DFT results

crystal	symmetry	method	net magnetic moment [μB/atom]
hexagonal CaNb2AlC2	P63/mmc	DFT (r2SCAN)	0.00